Calculated properties

- Ca₂PdPt₅Al₄ (Cmmm, orthorhombic): PBEsol (remark: doubtful) density of electronic states g(E) within roughly 0.4 eV on either side of the Fermi level 0.266 states/eV per atom
- Y₄FeGe₈ (Pmm2, orthorhombic), Si substitutional on Ge (site 1 of 8), 1/16 substitution: r2SCAN+rVV10 density of electronic states g(E) within roughly 0.4 eV on either side of the Fermi level 0.417 states/eV per atom, spin polarisation near the Fermi level -16.27 %
- Ta5W3 (P4/mmm), neutral Ta vacancy (site 1 of 3), 32-atom cell: r²SCAN density of electronic states g(E) within roughly 0.4 eV on either side of the Fermi level 0.933 states/eV per atom
- Ti3Co2RuSi3 (Amm2): SCAN (remark: doubtful: the average over energy may be far from the value at the Fermi level itself, and can even change the other way) density of electronic states g(E) within roughly 0.4 eV on either side of the Fermi level 0.565 states/eV per atom
- rock-salt InSe (Fm-3m), V substituting for In, 25% V: HSE06 density of electronic states g(E) within roughly 0.4 eV on either side of the Fermi level 0.323 states/eV per atom, spin polarisation near the Fermi level -1.19 %, total magnetization of the cell 2.951 Bohr magnetons, max. atomic spin moment m_s 2.809 Bohr magnetons
- omega-phase titanium, substitutional Sr dopant (11-fold site), 1/36 substitution: HSE06 density of electronic states g(E) within roughly 0.4 eV on either side of the Fermi level 0.642 states/eV per atom
- Zr₄ZnO₂ (P2₁/m, monoclinic), neutral native Zn interstitial, supercell size: 28 atoms: PBEsol density of electronic states g(E) within roughly 0.4 eV on either side of the Fermi level 0.522 states/eV per atom
- Zr₃Sb₄ (I4/mmm, tetragonal): LDA density of electronic states g(E) within roughly 0.4 eV on either side of the Fermi level 0.558 states/eV per atom
- CaCu₄Al₈ (C2/m, monoclinic), Pb substitutional on Al (14-fold site), 1/16 substitution: OFR2 density of electronic states g(E) within roughly 0.4 eV on either side of the Fermi level 0.254 states/eV per atom
- Ta₂MoCo₉ (P3̄m1, trigonal), neutral Ta vacancy defect, supercell size: 36 atoms: HSE06 density of electronic states g(E) within roughly 0.4 eV on either side of the Fermi level 0.351 states/eV per atom
- ScFeGa₃ (Pm3̄m, cubic), Si substitutional on Ga (10-fold site), 1/18 substitution: r2SCAN+rVV10 density of electronic states g(E) within roughly 0.4 eV on either side of the Fermi level 0.434 states/eV per atom, spin polarisation near the Fermi level -17.01 %, total magnetization of the cell 5.781 Bohr magnetons, max. atomic spin moment m_s 1.294 Bohr magnetons
- ScRhSi₃ (Cmmm, orthorhombic), Pt substitutional on Rh, doped with 25% platinum: r²SCAN density of electronic states g(E) within roughly 0.4 eV on either side of the Fermi level 0.350 states/eV per atom
- Ba₂Ag₃In₄Ga (C222, orthorhombic): vdW-DF3-opt1 density of electronic states g(E) within roughly 0.4 eV on either side of the Fermi level 0.567 states/eV per atom
- In₂SnBi₂ (C2/m, monoclinic): HSE06 (remark: doubtful) density of electronic states g(E) within roughly 0.4 eV on either side of the Fermi level 0.357 states/eV per atom
- CaCoGa₄ (P2₁/m, monoclinic), neutral Ca vacancy defect, supercell size: 24 atoms: HSE06 density of electronic states g(E) within roughly 0.4 eV on either side of the Fermi level 0.436 states/eV per atom
- WP2 (Cmc21), Ag substituting for W, 12.5% Ag: OFR2 density of electronic states g(E) within roughly 0.4 eV on either side of the Fermi level 0.276 states/eV per atom
- SrIr₂Ge₂ (I4/mmm, tetragonal), Ru substitutional on Ir, 1/10 substitution: HSE06 density of electronic states g(E) within roughly 0.4 eV on either side of the Fermi level 0.219 states/eV per atom
- MnRh₆Ga (Pmmm, orthorhombic): PBEsol density of electronic states g(E) within roughly 0.4 eV on either side of the Fermi level 1.034 states/eV per atom, max. atomic spin moment m_s 2.644 Bohr magnetons
- hexagonal close-packed aluminum: r²SCAN density of electronic states g(E) within roughly 0.4 eV on either side of the Fermi level 0.388 states/eV per atom
- NaRuO₂ (Pnnm, orthorhombic): PBEsol density of electronic states g(E) within roughly 0.4 eV on either side of the Fermi level 0.588 states/eV per atom
- Ti₃Sn (Pm3̄m, cubic), Sc substitutional on Ti, doped with 4.17% scandium: r²SCAN density of electronic states g(E) within roughly 0.4 eV on either side of the Fermi level 1.330 states/eV per atom
- Mg₆ZnIn₂ (P6̄2m, hexagonal), Al substitutional on Mg (12-fold site), 1/18 substitution: HSE06 density of electronic states g(E) within roughly 0.4 eV on either side of the Fermi level 0.322 states/eV per atom
- Ba3SnN (Pm-3m), Ga substituting for Sn, 1 in 8: r²SCAN density of electronic states g(E) within roughly 0.4 eV on either side of the Fermi level 1.142 states/eV per atom
- AuBi₂F₁₂ (P1̄, triclinic): LDA density of electronic states g(E) within roughly 0.4 eV on either side of the Fermi level 0.210 states/eV per atom